Calculated properties

r2SCAN run on B2BaBe2F2O6Zn in P-3 finished: field gradient Vzz (B) = 2.68 ×10²¹ V/m², field gradient's asymmetry (B) = 0.00, quadrupole coupling size (B) = 2.63 MHz, highest NQR line (B) = 1.32 MHz, field gradient Vzz (O) = -5.80 ×10²¹ V/m², field gradient's asymmetry (O) = 0.99
r2SCAN+rVV10 run on Bi3Ca7N2 in I4/mmm finished: field gradient Vzz (N) = 0.80 ×10²¹ V/m², field gradient's asymmetry (N) = 0.00, quadrupole coupling size (N) = 0.398 MHz, highest NQR line (N) = 0.298 MHz
r2SCAN run on C2SSeY4 in P-6m2 finished: field gradient Vzz (C) = 0.37 ×10²¹ V/m², field gradient's asymmetry (C) = 0.00, field gradient Vzz (Se) = 5.64 ×10²¹ V/m², field gradient's asymmetry (Se) = 0.00, field gradient Vzz (S) = 1.34 ×10²¹ V/m², field gradient's asymmetry (S) = 0.00
r2SCAN run on Na3Zn2O4 in Pnnm finished: field gradient Vzz (Zn) = 2.81 ×10²¹ V/m², field gradient's asymmetry (Zn) = 0.55, quadrupole coupling size (Zn) = 8.28 MHz, highest NQR line (Zn) = 2.36 MHz
r2SCAN run on Cs3ZnF5 in I4/mcm finished: field gradient Vzz (Zn) = -1.16 ×10²¹ V/m², field gradient's asymmetry (Zn) = 0.00, quadrupole coupling size (Zn) = 3.42 MHz, highest NQR line (Zn) = 1.03 MHz
r2SCAN run on Hf4In5Ru2 in P2/m finished: field gradient Vzz (Ru) = 7.99 ×10²¹ V/m², field gradient's asymmetry (Ru) = 0.47, quadrupole coupling size (Ru) = 88.9 MHz, highest NQR line (Ru) = 25.6 MHz
r2SCAN run on Ca2PdZn16 in R3m finished: field gradient Vzz (Pd) = 2.82 ×10²¹ V/m², field gradient's asymmetry (Pd) = 0.00, quadrupole coupling size (Pd) = 45.1 MHz, highest NQR line (Pd) = 13.5 MHz
r2SCAN+rVV10 run on Br6NaPaRb in P-31c finished: field gradient Vzz (Rb) = 0.00 ×10²¹ V/m², field gradient Vzz (Na) = 0.041 ×10²¹ V/m², field gradient's asymmetry (Na) = 0.00, quadrupole coupling size (Na) = 0.102 MHz, highest NQR line (Na) = 0.051 MHz, field gradient Vzz (Br) = 7.48 ×10²¹ V/m²
r2SCAN run on lithium nitridoferrate(II) in P-1 finished: field gradient Vzz (Fe) = -16.7 ×10²¹ V/m², field gradient's asymmetry (Fe) = 0.52
r2SCAN run on antiperovskite BiCa3N in Pm-3m finished: field gradient Vzz (Ca) = -9.08 ×10²¹ V/m², field gradient's asymmetry (Ca) = 0.00, quadrupole coupling size (Ca) = 8.95 MHz, highest NQR line (Ca) = 1.92 MHz, field gradient Vzz (Bi) = 0.00 ×10²¹ V/m², field gradient Vzz (N) = 0.00 ×10²¹ V/m²
r2SCAN run on Au2PtY in I-4m2 finished: field gradient Vzz (Y) = -2.78 ×10²¹ V/m², field gradient's asymmetry (Y) = 0.00
r2SCAN run on RbV2SbO8 in C2/m finished: field gradient Vzz (Rb) = -4.41 ×10²¹ V/m², field gradient's asymmetry (Rb) = 0.07, quadrupole coupling size (Rb) = 14.2 MHz, highest NQR line (Rb) = 7.12 MHz, field gradient Vzz (V) = -2.50 ×10²¹ V/m², field gradient's asymmetry (V) = 0.62